Calculated properties

| Compound | Symmetry | System | Method | Remark | Surface energy [J/m²] | experiment |
|---|---|---|---|---|---|---|
| HfZrS4 | I-4m2 | (100) surface, 5.1 Å film | MACE-MPA-0 (machine-learned potential) | - | 0.2 | - |
| NaAlAsI | Fmmm | (110) surface, 8.8 Å film | LDA | doubtful: it includes the strain energy of another functional's geometry | 0.4 | - |
| ordered In₀.₅Ga₀.₅P(112̄0) | No. 156 | t_film = 4.0 Å | LDA | doubtful: it includes the strain energy of another functional's geometry | 0.6 | - |
| MoW₂(101̄0) | No. 164 | t_film = 7.7 Å | PET-OMAD-S (machine-learned potential) | - | 3.7 | - |
| Ni₂HfSb(101̄0) | No. 194 | t_film = 7.2 Å | MACE-MPA-0 (machine-learned potential) | - | 1.8 | - |
| LiBaBi | P-6m2 | (11-20) surface, 4.9 Å film | PBE | doubtful: it includes the strain energy of another functional's geometry | 0.5 | - |
| ordered In₀.₈Ga₀.₂As₀.₄Sb₀.₆(010) | No. 8 | t_film = 6.7 Å | SevenNet-0+D3(BJ) (machine-learned potential) | - | 0.5 | - |
| Tl₄V₂O₇ (thallium pyrovanadate) | No. 164 | (101̄0)-oriented surface, t_film = 10.5 Å | PBE | - | 0.2 | - |
| CuAl2-type CrSb2 | I4/mcm | (101) surface, 4.3 Å film | CHGNet 0.3.0 (machine-learned potential) | - | 0.4 | - |
| alpha-MgH2 | P42/mnm | (001) surface, 9.0 Å film | r²SCAN | doubtful: it includes the strain energy of another functional's geometry | 0.8 | - |
| Ge₃C(112̄0) | No. 187 | t_film = 3.6 Å | r²SCAN | doubtful: it includes the strain energy of another functional's geometry | 0.3 | - |
| polar orthorhombic zirconium(IV) oxide(010) | - | t_film = 10.2 Å | rigid-ion Morse (force field) | - | 2.8 | ZrO2 (phase not stated): mean surface energy = 0.6 J/m² |
| Ni₂CoFe₅(010) | No. 35 | t_film = 9.6 Å | r²SCAN | doubtful: it includes the strain energy of another functional's geometry | 2.4 | - |
| PtAl4 | I4/m | (110) surface, 8.8 Å film | PBEsol | - | 0.8 | - |
| ordered In₀.₈Ga₀.₂P(100) | No. 44 | t_film = 6.1 Å | PBE | doubtful: it includes the strain energy of another functional's geometry | 0.7 | - |
| orthorhombic iridium monosilicide(001) | - | t_film = 12.5 Å | PBE | doubtful: it includes the strain energy of another functional's geometry | 2.2 | - |
| Zr₅HfN₆(010) | No. 12 | t_film = 14.5 Å | PBEsol | - | 2.8 | - |
| MoReS2Te2 | Imm2 | (110) surface, 10.2 Å film | PET-MAD-S 1.6 (machine-learned potential) | - | 0.6 | - |
| SnPb(100) | No. 51 | t_film = 9.5 Å | PBEsol | - | 0.5 | - |
| NiPt | R-3m | (10-10) surface, 6.2 Å film | MEAM (force field) | - | 1.9 | - |
| K₂WCl₆ (dipotassium hexachlorotungstate) | No. 225 | (111)-oriented surface, t_film = 11.5 Å | PBE | - | 0.1 | - |
| Nb (columbium) | - | (110)-oriented surface, t_film = 4.7 Å | revPBE | doubtful: it includes the strain energy of another functional's geometry | 2.0 | Nb (Im-3m): mean surface energy = 2.1 J/m² (high temperature, printed temperature unit doubtful) |
| AlIn₂P₂As(112̄0) | No. 156 | t_film = 8.3 Å | PBE | - | 0.6 | - |
| In3PAsSb | Cm | (010) surface, 6.6 Å film | optB86b-vdW | doubtful: it includes the strain energy of another functional's geometry | 0.6 | - |
| W₂Al(001) | No. 69 | t_film = 13.1 Å | PBEsol | - | 3.9 | - |
| ordered InP₀.₅Sb₀.₅(112̄0) | No. 160 | t_film = 4.4 Å | PBE | doubtful: it includes the strain energy of another functional's geometry | 0.3 | - |
| ordered Na₀.₅Li₀.₅Ga₄(010) | No. 12 | t_film = 8.4 Å | PBEsol | - | 0.7 | - |
| Ru3Ag | P4/mmm | (110) surface, 5.7 Å film | PBE | doubtful: it includes the strain energy of another functional's geometry | 2.1 | - |
| layered hexagonal aluminium nitride(112̄0) | No. 194 | t_film = 9.9 Å | PET-MAD-S 1.6 (machine-learned potential) | - | 2.3 | - |
| TiNbO4 | Pnc2 | (010) surface, 9.3 Å film | r²SCAN | doubtful: it includes the strain energy of another functional's geometry | 1.5 | - |
| IrRu(112̄0) | No. 166 | t_film = 8.1 Å | PBEsol | - | 3.4 | - |
| OsRuAl4 | C2/m | (100) surface, 4.2 Å film | PBEsol | - | 2.0 | - |